Relaxed structures from a DFT study of Ni on Zn's site in ZnS (F-43m)

They can include metastable forms and reference structures, such as a clean host or a free molecule. Learned potentials proposed many of the starting structures, and made any amorphous part.

A periodic cell (NiS128Zn127, net moment 2 μB), relaxed in HSE06:
256
Lattice="-10.8506 10.8506 10.8506 10.8506 -10.8506 10.8506 10.8506 10.8506 -10.8506" pbc="T T T"
Ni 10.803 10.803 -10.799
Zn 10.846 8.119 -8.12
Zn 8.119 10.847 -8.12
S 9.488 6.768 -6.769
S 6.768 9.489 -6.769
Zn 5.425 5.425 -5.425
Zn 10.852 5.418 -5.418
Zn 8.135 8.135 -5.42
Zn 10.849 10.849 -5.427
Zn 5.417 10.853 -5.418
S 4.07 4.07 -4.07
S 9.494 4.064 -4.064
S 14.923 4.067 -4.067
S 6.779 6.78 -4.065
S 12.209 6.781 -4.069
S 4.064 9.494 -4.064
S 9.494 9.494 -4.069
S 6.781 12.209 -4.069
S 4.066 14.923 -4.067
Zn 5.431 2.716 -2.716
Zn 10.852 2.71 -2.71
Zn 16.28 2.71 -2.71
Zn 2.716 5.431 -2.716
Zn 8.139 5.425 -2.711
Zn 13.566 5.424 -2.712
Zn 5.425 8.139 -2.711
Zn 10.851 8.137 -2.713
Zn 2.709 10.852 -2.71
Zn 8.137 10.852 -2.713
Zn 5.424 13.566 -2.712
Zn 2.71 16.28 -2.71
S 4.078 1.361 -1.361
S 9.495 1.354 -1.354
S 14.92 1.355 -1.355
S 1.36 4.078 -1.361
S 6.783 4.07 -1.355
S 12.208 4.069 -1.356
S 4.069 6.783 -1.355
S 9.495 6.782 -1.356
S 1.354 9.495 -1.354
S 6.782 9.495 -1.356
S 4.068 12.208 -1.356
S 1.355 14.921 -1.355
Zn 5.427 0.001 -0.001
Zn 10.851 -0.001 0.001
Zn 16.277 -0.002 0.002
Zn 2.713 2.713 -0.013
Zn 8.139 2.712 0.001
Zn 13.564 2.712 0.001
Zn 0.001 5.427 -0.001
Zn 5.424 5.424 0.001
Zn 10.851 5.425 0
Zn 2.712 8.139 0.001
Zn 8.137 8.137 0
Zn 10.849 10.849 -0.001
Zn -0.002 10.852 0.001
Zn 5.425 10.851 0
Zn 2.712 13.564 0.001
Zn -0.002 16.277 0.002
S 1.337 1.337 1.297
S 4.068 -1.354 1.353
S 9.494 -1.357 1.357
S 14.919 -1.357 1.357
S 6.782 1.356 1.357
S 12.207 1.357 1.358
S 17.636 1.354 1.355
S -1.354 4.068 1.353
S 4.066 4.066 1.353
S 9.495 4.07 1.357
S 14.921 4.069 1.357
S 1.356 6.782 1.357
S 6.781 6.781 1.357
S 12.208 6.781 1.356
S -1.358 9.495 1.357
S 4.07 9.495 1.357
S 9.493 9.493 1.356
S 1.357 12.207 1.358
S 6.781 12.208 1.356
S -1.357 14.919 1.357
S 4.068 14.921 1.357
S 1.354 17.636 1.355
Zn 5.423 -2.711 2.711
Zn 10.85 -2.714 2.714
Zn 16.27 -2.716 2.715
Zn 2.695 0.005 2.69
Zn 8.138 0 2.713
Zn 13.563 0.001 2.713
Zn 0.005 2.695 2.689
Zn 5.422 2.711 2.711
Zn 10.851 2.715 2.715
Zn 16.278 2.712 2.711
Zn -2.711 5.423 2.711
Zn 2.711 5.422 2.711
Zn 8.138 5.425 2.714
Zn 13.564 5.426 2.714
Zn 0 8.138 2.713
Zn 5.425 8.138 2.714
Zn 10.85 8.138 2.712
Zn -2.714 10.85 2.714
Zn 2.715 10.852 2.715
Zn 8.137 10.851 2.712
Zn 0.001 13.563 2.713
Zn 5.426 13.564 2.713
Zn -2.716 16.27 2.715
Zn 2.712 16.278 2.711
S 4.069 -4.069 4.069
S 9.493 -4.07 4.07
S 14.915 -4.071 4.071
S 1.354 -1.356 4.063
S 6.78 -1.357 4.068
S 12.206 -1.355 4.069
S -1.356 1.354 4.063
S 4.057 1.352 4.056
S 9.494 1.357 4.069
S 14.919 1.359 4.069
S -4.069 4.069 4.069
S 1.352 4.057 4.056
S 6.779 4.068 4.068
S 12.206 4.074 4.073
S -1.357 6.78 4.068
S 4.068 6.779 4.068
S 9.494 6.783 4.071
S -4.07 9.493 4.07
S 1.357 9.494 4.069
S 6.783 9.494 4.071
S -1.356 12.206 4.069
S 4.074 12.206 4.073
S -4.071 14.915 4.071
S 1.358 14.919 4.069
Zn 5.425 -5.426 5.426
Zn 10.849 -5.427 5.427
Zn 2.712 -2.711 5.422
Zn 8.137 -2.713 5.425
Zn 13.561 -2.712 5.426
Zn 5.418 0 5.418
Zn 10.85 0.001 5.426
Zn -2.711 2.712 5.422
Zn 2.71 2.71 5.421
Zn 8.137 2.713 5.425
Zn 13.562 2.715 5.426
Zn -5.426 5.426 5.426
Zn 0 5.418 5.418
Zn 5.425 5.425 5.425
Zn 10.851 5.433 5.433
Zn -2.713 8.137 5.425
Zn 2.713 8.137 5.425
Zn 8.14 8.14 5.428
Zn -5.427 10.85 5.427
Zn 0.001 10.85 5.426
Zn 5.433 10.851 5.433
Zn -2.712 13.561 5.426
Zn 2.715 13.563 5.426
S 9.497 -6.786 6.786
S 6.783 -4.071 6.783
S 12.205 -4.067 6.781
S 4.068 -1.357 6.78
S 9.493 -1.356 6.781
S 1.355 1.355 6.78
S 6.777 1.355 6.776
S 12.206 1.358 6.782
S -1.357 4.068 6.78
S 4.066 4.067 6.778
S 9.494 4.07 6.782
S -4.072 6.783 6.783
S 1.355 6.777 6.776
S 6.782 6.782 6.782
S 12.203 6.794 6.794
S -6.786 9.498 6.786
S -1.356 9.493 6.781
S 4.07 9.494 6.782
S 9.497 9.497 6.783
S -4.067 12.205 6.781
S 1.357 12.206 6.782
S 6.794 12.203 6.794
Zn 10.863 -8.14 8.14
Zn 8.14 -5.429 8.139
Zn 5.425 -2.713 8.137
Zn 10.849 -2.712 8.138
Zn 2.712 -0.001 8.137
Zn 8.135 0.001 8.135
Zn -0.001 2.712 8.137
Zn 5.424 2.712 8.135
Zn 10.85 2.713 8.139
Zn -2.714 5.426 8.137
Zn 2.712 5.424 8.135
Zn 8.139 5.427 8.138
Zn -5.429 8.14 8.139
Zn 0.001 8.135 8.135
Zn 5.427 8.14 8.138
Zn -2.712 10.849 8.138
Zn 2.713 10.85 8.139
Zn -8.14 10.863 8.14
Zn 10.855 8.161 8.157
Zn 8.161 10.855 8.157
S 9.553 -9.517 9.517
S 6.794 -6.794 9.498
S 4.074 -4.073 9.495
S 9.493 -4.068 9.494
S 1.357 -1.358 9.494
S 6.781 -1.356 9.493
S -1.358 1.357 9.494
S 4.068 1.356 9.493
S 9.493 1.356 9.493
S -4.073 4.074 9.495
S 1.356 4.068 9.493
S 6.781 4.068 9.492
S -6.794 6.794 9.498
S -1.356 6.781 9.493
S 4.068 6.781 9.492
S 9.494 6.786 9.496
S -4.068 9.494 9.494
S 1.356 9.493 9.493
S 6.785 9.495 9.496
S -9.517 9.554 9.517
Zn 8.161 -8.156 10.846
Zn 5.433 -5.432 10.85
Zn 2.715 -2.715 10.85
Zn 5.425 0 10.85
Zn -2.716 2.715 10.85
Zn 2.709 2.709 10.849
Zn 8.137 2.713 10.85
Zn -5.433 5.433 10.85
Zn -0.001 5.425 10.85
Zn 5.417 5.417 10.849
Zn 2.712 8.137 10.85
Zn -8.157 8.161 10.846
Zn 8.137 -2.712 10.851
Zn -2.712 8.137 10.851
Zn 8.117 8.118 10.853
S 6.782 -4.07 12.207
S 4.069 -1.357 12.206
S 1.354 1.354 12.207
S 6.781 1.356 12.206
S -1.358 4.069 12.206
S 4.064 4.064 12.207
S -4.071 6.782 12.207
S 1.355 6.782 12.206
S 6.767 6.768 12.213
S 9.454 9.454 12.244
Zn 5.425 -2.714 13.564
Zn 2.712 -0.002 13.562
Zn -0.002 2.712 13.562
Zn 5.424 2.71 13.562
Zn -2.714 5.425 13.564
Zn 2.71 5.424 13.562
S 4.067 -4.068 14.922
S 1.356 -1.357 14.919
S -1.357 1.356 14.919
S 4.069 1.354 14.918
S -4.068 4.067 14.922
S 1.354 4.069 14.918
Zn 2.711 -2.711 16.279
Zn 0.001 0.001 16.275
Zn -2.711 2.711 16.28
Zn 2.715 2.716 16.271
S 1.36 1.36 17.624

A periodic cell (NiS128Zn127, charge -1, net moment 1 μB), relaxed in HSE06:
256
Lattice="-10.8506 10.8506 10.8506 10.8506 -10.8506 10.8506 10.8506 10.8506 -10.8506" pbc="T T T"
Zn 10.811 8.17 -8.171
Zn 8.161 10.825 -8.16
S 9.494 6.78 -6.78
S 6.773 9.495 -6.774
Zn 5.423 5.424 -5.424
Zn 10.849 5.43 -5.43
Zn 8.136 8.138 -5.434
Zn 5.425 10.849 -5.426
S 4.069 4.069 -4.069
S 9.496 4.068 -4.069
S 14.922 4.067 -4.067
S 6.781 6.781 -4.068
S 12.209 6.782 -4.071
S 4.065 9.495 -4.066
S 9.495 9.495 -4.072
S 6.781 12.208 -4.069
S 4.069 14.919 -4.069
Zn 5.415 2.706 -2.706
Zn 10.85 2.712 -2.712
Zn 16.288 2.71 -2.711
Zn 2.705 5.415 -2.706
Zn 8.136 5.424 -2.714
Zn 13.565 5.426 -2.716
Zn 5.424 8.136 -2.713
Zn 10.85 8.139 -2.719
Zn 8.139 10.85 -2.719
Zn 2.71 10.851 -2.711
Zn 5.426 13.564 -2.714
S 4.065 1.358 -1.358
S 9.493 1.356 -1.356
S 14.923 1.355 -1.355
S 1.359 4.065 -1.356
S 6.782 4.069 -1.358
S 12.208 4.069 -1.357
S 4.069 6.782 -1.358
S 9.495 6.782 -1.358
S 1.355 9.493 -1.355
S 6.782 9.495 -1.358
S 4.068 12.208 -1.355
S 1.356 14.923 -1.356
Ni 0.03 -0.032 0.032
Zn 5.405 0 -0.001
Zn 10.85 -0.001 0
Zn 16.295 -0.001 0.001
Zn 2.69 2.689 0.026
Zn 8.131 2.711 0.001
Zn 13.569 2.711 -0.002
Zn 0.001 5.406 0.001
Zn 5.424 5.425 0.002
Zn 10.85 5.425 -0.001
Zn 2.711 8.133 0.001
Zn 8.14 8.14 -0.001
Zn 0 10.851 0
Zn 5.425 10.851 0
Zn 2.711 13.57 0
Zn -0.001 16.295 -0.001
S 20.335 -1.343 1.343
S 1.341 1.365 1.342
S 4.056 -1.354 1.353
S 9.493 -1.357 1.357
S 14.922 -1.357 1.356
S 6.778 1.355 1.356
S 12.207 1.355 1.355
S 17.636 1.356 1.359
S -1.356 4.065 1.359
S 4.076 4.077 1.355
S 9.493 4.068 1.355
S 14.92 4.068 1.356
S 1.356 6.779 1.356
S 6.784 6.785 1.355
S 12.206 6.782 1.356
S -1.356 9.493 1.355
S 4.069 9.494 1.356
S 9.495 9.495 1.357
S 1.357 12.208 1.357
S 6.781 12.207 1.358
S -1.356 14.923 1.356
S 4.068 14.922 1.359
S 1.353 17.645 1.354
Zn 5.409 -2.702 2.702
Zn 10.849 -2.714 2.714
Zn 16.283 -2.714 2.714
Zn 2.679 0.039 2.68
Zn 8.131 0 2.711
Zn 13.568 -0.001 2.711
Zn 0.026 2.689 2.691
Zn 5.417 2.714 2.712
Zn 10.85 2.711 2.711
Zn 16.286 2.705 2.705
Zn -2.706 5.415 2.705
Zn 2.713 5.418 2.714
Zn 8.137 5.426 2.714
Zn 13.565 5.423 2.712
Zn 0.001 8.133 2.711
Zn 5.427 8.139 2.715
Zn 10.852 8.139 2.718
Zn -2.711 10.851 2.711
Zn 2.714 10.851 2.714
Zn 8.139 10.852 2.718
Zn -0.001 13.57 2.711
Zn 5.424 13.566 2.714
Zn 2.702 16.292 2.702
S 4.068 -4.068 4.068
S 9.495 -4.071 4.071
S 14.917 -4.07 4.07
S 1.353 -1.354 4.057
S 6.779 -1.359 4.068
S 12.207 -1.356 4.069
S -1.358 1.358 4.065
S 4.07 1.356 4.07
S 9.493 1.355 4.068
S 14.919 1.358 4.069
S -4.07 4.069 4.069
S 1.355 4.077 4.076
S 6.782 4.069 4.069
S 12.206 4.066 4.065
S -1.358 6.782 4.069
S 4.07 6.783 4.07
S 9.493 6.781 4.068
S -4.066 9.495 4.065
S 1.356 9.494 4.069
S 6.782 9.494 4.07
S -1.355 12.208 4.068
S 4.071 12.205 4.071
S -4.07 14.919 4.069
S 1.359 14.922 4.068
Zn 5.423 -5.424 5.423
Zn 10.847 -5.434 5.434
Zn 2.702 -2.703 5.409
Zn 8.135 -2.715 5.424
Zn 13.562 -2.715 5.427
Zn -0.001 0 5.406
Zn 5.42 0.002 5.421
Zn 10.85 0 5.425
Zn -2.706 2.706 5.415
Zn 2.712 2.714 5.417
Zn 8.137 2.714 5.426
Zn 13.564 2.713 5.424
Zn -5.424 5.424 5.423
Zn 0.001 5.425 5.425
Zn 5.427 5.427 5.427
Zn 10.852 5.426 5.425
Zn -2.714 8.137 5.424
Zn 2.715 8.139 5.427
Zn 8.145 8.145 5.436
Zn -5.426 10.849 5.425
Zn 0 10.851 5.425
Zn 5.434 10.854 5.434
Zn -2.714 13.564 5.426
Zn 2.714 13.566 5.424
S 9.5 -6.789 6.789
S 6.783 -4.072 6.783
S 12.207 -4.07 6.782
S 4.068 -1.359 6.779
S 9.494 -1.358 6.782
S 1.356 1.355 6.778
S 6.782 1.354 6.782
S 12.205 1.357 6.782
S -1.358 4.07 6.782
S 4.069 4.069 6.782
S 9.492 4.068 6.781
S -4.069 6.781 6.781
S 1.355 6.785 6.785
S 6.781 6.781 6.781
S 12.206 6.774 6.773
S -6.775 9.495 6.774
S -1.358 9.495 6.782
S 4.07 9.494 6.782
S 9.494 9.492 6.786
S -4.069 12.208 6.781
S 1.357 12.207 6.782
S 6.789 12.2 6.789
Zn 8.14 -5.438 8.14
Zn 5.424 -2.715 8.135
Zn 10.849 -2.719 8.14
Zn 2.711 0 8.132
Zn 8.138 0 8.138
Zn 0 2.711 8.132
Zn 5.426 2.714 8.137
Zn 10.851 2.719 8.139
Zn -2.714 5.424 8.137
Zn 2.714 5.427 8.137
Zn 8.144 5.435 8.144
Zn 13.562 5.433 8.136
Zn -5.434 8.138 8.136
Zn -0.001 8.14 8.14
Zn 5.436 8.145 8.145
Zn -2.719 10.85 8.139
Zn 2.718 10.852 8.14
Zn 10.828 -8.18 8.18
Zn 10.876 8.16 8.161
Zn -8.161 10.825 8.162
Zn 8.18 10.873 8.18
S 9.535 -9.534 9.534
S 6.789 -6.789 9.501
S 4.071 -4.071 9.496
S 9.495 -4.073 9.495
S 1.357 -1.357 9.493
S 6.781 -1.358 9.494
S -1.356 1.356 9.493
S 4.068 1.355 9.493
S 9.494 1.357 9.495
S -4.069 4.069 9.496
S 1.355 4.068 9.493
S 6.781 4.069 9.493
S -6.781 6.78 9.495
S -1.358 6.782 9.496
S 4.068 6.782 9.493
S 9.492 6.785 9.492
S -4.073 9.495 9.495
S 1.357 9.495 9.495
S 6.786 9.492 9.494
Zn 8.18 -8.18 10.828
Zn 5.434 -5.434 10.847
Zn 2.714 -2.714 10.85
Zn 8.14 -2.719 10.849
Zn 0 -0.001 10.85
Zn 5.425 0 10.85
Zn 2.71 2.711 10.85
Zn -5.43 5.43 10.849
Zn -8.172 8.171 10.811
Zn -2.713 2.712 10.85
Zn 8.139 2.719 10.851
Zn -0.001 5.425 10.851
Zn 5.425 5.426 10.852
Zn -2.719 8.139 10.85
Zn 2.718 8.139 10.852
Zn 8.162 8.16 10.876
S 6.782 -4.07 12.207
S 4.069 -1.356 12.207
S 1.355 1.355 12.208
S 6.782 1.357 12.206
S -1.357 4.069 12.208
S 4.065 4.066 12.206
S -4.072 6.783 12.209
S 1.356 6.782 12.207
S 6.773 6.774 12.206
Zn 5.427 -2.715 13.562
Zn 2.711 -0.001 13.568
Zn -0.002 2.711 13.569
Zn 5.424 2.713 13.564
Zn -2.716 5.426 13.565
Zn 2.712 5.424 13.566
Zn 8.136 5.433 13.563
S 4.07 -4.07 14.918
S 1.356 -1.357 14.922
S -1.356 1.355 14.923
S 4.069 1.358 14.919
S -4.068 4.067 14.922
S 1.356 4.068 14.92
Zn 2.713 -2.714 16.283
Zn 0.001 -0.001 16.295
Zn -2.711 2.71 16.288
Zn 2.705 2.705 16.286
S 1.359 1.356 17.636
S 1.341 -1.342 20.336

A periodic cell (NiS128Zn127, net moment 2 μB), relaxed in DD-r2SCAN (18.4% exact exchange):
256
Lattice="-10.7864 10.7864 10.7864 10.7864 -10.7864 10.7864 10.7864 10.7864 -10.7864" pbc="T T T"
Ni 10.734 10.734 -10.733
S 9.394 9.395 -9.395
Zn 10.785 8.069 -8.069
Zn 8.068 10.786 -8.069
S 9.432 6.728 -6.728
S 6.727 9.433 -6.727
Zn 5.393 5.393 -5.393
Zn 10.788 5.385 -5.385
Zn 8.087 8.087 -5.388
Zn 5.384 10.789 -5.385
Zn 10.785 10.785 -5.395
S 4.046 4.046 -4.046
S 9.437 4.04 -4.04
S 14.834 4.043 -4.043
S 6.739 6.74 -4.041
S 12.137 6.741 -4.045
S 4.04 9.438 -4.04
S 9.437 9.438 -4.045
S 6.741 12.137 -4.045
S 4.043 14.835 -4.043
Zn 5.398 2.7 -2.7
Zn 10.788 2.694 -2.693
Zn 16.183 2.695 -2.694
Zn 2.699 5.398 -2.7
Zn 8.09 5.393 -2.694
Zn 13.485 5.393 -2.696
Zn 5.392 8.091 -2.694
Zn 10.787 8.089 -2.697
Zn 2.693 10.788 -2.693
Zn 8.089 10.788 -2.697
Zn 5.392 13.486 -2.696
Zn 2.694 16.184 -2.694
S 4.053 1.353 -1.352
S 1.352 4.053 -1.352
S 9.438 1.347 -1.346
S 14.832 1.347 -1.347
S 6.743 4.046 -1.346
S 12.136 4.045 -1.348
S 4.045 6.743 -1.346
S 9.439 6.742 -1.348
S 1.346 9.439 -1.346
S 6.741 9.439 -1.348
S 4.044 12.136 -1.348
S 1.347 14.833 -1.347
Zn 5.394 0.002 -0.001
Zn 10.787 -0.001 0.001
Zn 16.18 -0.001 0.001
Zn 2.697 2.697 -0.012
Zn 8.091 2.696 0.001
Zn 13.484 2.696 0.001
Zn 0.001 5.394 -0.001
Zn 5.392 5.392 0.001
Zn 10.787 5.393 0
Zn 2.696 8.091 0.001
Zn 8.089 8.089 0
Zn -0.002 10.788 0.001
Zn 5.393 10.787 0
Zn 10.785 10.785 -0.001
Zn 2.696 13.484 0.001
Zn -0.002 16.181 0.001
S 4.043 -1.346 1.346
S 9.438 -1.349 1.349
S 14.83 -1.348 1.349
S 1.331 1.332 1.295
S 6.742 1.348 1.349
S 12.134 1.35 1.349
S 17.532 1.347 1.347
S -1.346 4.044 1.346
S 4.042 4.042 1.346
S 9.439 4.046 1.349
S 14.832 4.045 1.348
S 1.348 6.742 1.349
S 6.741 6.741 1.349
S 12.135 6.742 1.348
S -1.349 9.439 1.349
S 4.045 9.439 1.349
S 9.437 9.438 1.348
S 1.349 12.135 1.349
S 6.741 12.136 1.348
S -1.349 14.831 1.349
S 4.044 14.833 1.348
S 1.346 17.532 1.347
Zn 5.39 -2.694 2.695
Zn 10.786 -2.697 2.697
Zn 16.173 -2.699 2.699
Zn 2.68 0.007 2.675
Zn 8.09 0 2.697
Zn 13.483 0.001 2.697
Zn 0.006 2.681 2.675
Zn 5.39 2.696 2.695
Zn 10.787 2.699 2.699
Zn 16.181 2.697 2.695
Zn -2.695 5.391 2.695
Zn 2.695 5.391 2.695
Zn 8.089 5.394 2.698
Zn 13.483 5.394 2.697
Zn 0 8.09 2.697
Zn 5.393 8.09 2.698
Zn 10.786 8.09 2.696
Zn -2.698 10.787 2.697
Zn 2.699 10.788 2.699
Zn 8.089 10.787 2.696
Zn 0.001 13.483 2.697
Zn 5.393 13.484 2.697
Zn -2.7 16.174 2.699
Zn 2.696 16.182 2.695
S 4.045 -4.044 4.045
S 9.437 -4.045 4.046
S 14.827 -4.047 4.047
S 1.346 -1.347 4.04
S 6.74 -1.348 4.044
S 12.134 -1.347 4.045
S -1.348 1.347 4.04
S 4.034 1.345 4.034
S 9.438 1.35 4.045
S 14.831 1.351 4.045
S -4.045 4.045 4.045
S 1.345 4.034 4.034
S 6.739 4.044 4.044
S 12.134 4.05 4.049
S -1.349 6.741 4.044
S 4.044 6.74 4.044
S 9.438 6.743 4.046
S -4.046 9.438 4.045
S 1.349 9.439 4.045
S 6.742 9.438 4.046
S -1.348 12.135 4.045
S 4.049 12.134 4.049
S -4.047 14.827 4.047
S 1.35 14.831 4.045
Zn 5.393 -5.393 5.393
Zn 10.785 -5.394 5.395
Zn 2.696 -2.694 5.391
Zn 8.088 -2.696 5.393
Zn 13.48 -2.695 5.394
Zn 5.387 0.001 5.386
Zn 10.786 0.001 5.393
Zn -2.695 2.697 5.391
Zn 2.694 2.695 5.389
Zn 8.089 2.698 5.393
Zn 13.482 2.699 5.394
Zn -5.394 5.394 5.393
Zn 0 5.387 5.386
Zn 5.393 5.393 5.393
Zn 10.787 5.4 5.399
Zn -2.697 8.089 5.393
Zn 2.697 8.089 5.393
Zn 8.091 8.092 5.396
Zn -5.395 10.786 5.394
Zn 0.001 10.786 5.393
Zn 5.4 10.787 5.399
Zn -2.696 13.481 5.394
Zn 2.699 13.483 5.394
S 9.441 -6.745 6.745
S 6.742 -4.047 6.743
S 12.132 -4.043 6.741
S 4.044 -1.348 6.74
S 9.437 -1.347 6.741
S 1.347 1.347 6.74
S 6.738 1.348 6.737
S 12.134 1.35 6.742
S -1.349 4.045 6.74
S 4.043 4.043 6.738
S 9.438 4.046 6.742
S -4.047 6.743 6.743
S 1.347 6.738 6.737
S 6.741 6.742 6.741
S -6.745 9.441 6.745
S -1.348 9.437 6.741
S 4.046 9.438 6.742
S 9.44 9.441 6.743
S -4.044 12.133 6.741
S 1.349 12.135 6.742
S 12.131 6.753 6.752
S 6.752 12.131 6.752
Zn 10.798 -8.09 8.09
Zn 8.091 -5.396 8.091
Zn 5.393 -2.697 8.089
Zn 10.785 -2.695 8.09
Zn 2.696 0 8.089
Zn 8.087 0.001 8.087
Zn -0.001 2.696 8.089
Zn 5.392 2.696 8.087
Zn 10.785 2.698 8.09
Zn -2.697 5.394 8.089
Zn 2.696 5.393 8.087
Zn 8.091 5.396 8.09
Zn -5.396 8.092 8.091
Zn 0.001 8.088 8.087
Zn 5.395 8.092 8.09
Zn 10.792 8.111 8.106
Zn -8.09 10.798 8.09
Zn -2.696 10.785 8.09
Zn 2.697 10.786 8.09
Zn 8.111 10.793 8.106
S 6.752 -6.752 9.442
S 4.049 -4.048 9.439
S 9.437 -4.044 9.438
S 1.349 -1.349 9.438
S 6.741 -1.348 9.437
S -1.35 1.35 9.438
S 4.044 1.348 9.437
S 9.437 1.349 9.437
S -4.049 4.05 9.439
S 1.348 4.045 9.437
S 6.741 4.045 9.436
S -1.348 6.741 9.437
S 4.044 6.741 9.436
S 9.439 6.746 9.44
S -6.752 6.753 9.441
S -4.044 9.438 9.438
S 1.348 9.437 9.437
S 6.745 9.439 9.44
S 9.491 -9.456 9.456
S -9.456 9.491 9.456
Zn 8.111 -8.106 10.78
Zn 5.4 -5.399 10.786
Zn 2.699 -2.699 10.785
Zn 8.089 -2.696 10.786
Zn 5.393 0 10.785
Zn -2.699 2.699 10.785
Zn 2.693 2.694 10.785
Zn 8.089 2.697 10.785
Zn -5.4 5.4 10.786
Zn 0 5.393 10.785
Zn 5.384 5.385 10.784
Zn -8.106 8.111 10.78
Zn -2.696 8.09 10.786
Zn 2.696 8.089 10.785
Zn 8.068 8.069 10.787
S 6.742 -4.046 12.135
S 4.045 -1.349 12.134
S 1.346 1.346 12.134
S 6.741 1.348 12.134
S -1.35 4.046 12.134
S 4.039 4.04 12.135
S -4.046 6.743 12.135
S 1.348 6.742 12.134
S 6.727 6.728 12.14
Zn 5.393 -2.697 13.483
Zn 2.696 -0.001 13.482
Zn -0.002 2.696 13.482
Zn 5.392 2.695 13.482
Zn -2.698 5.393 13.483
Zn 2.694 5.393 13.482
S 4.043 -4.043 14.833
S 1.348 -1.349 14.831
S -1.349 1.348 14.831
S 4.045 1.347 14.83
S -4.044 4.044 14.833
S 1.346 4.046 14.83
Zn 2.695 -2.695 16.182
Zn 0.001 0.001 16.179
Zn -2.695 2.696 16.182
Zn 2.699 2.7 16.175
S 1.352 1.353 17.52
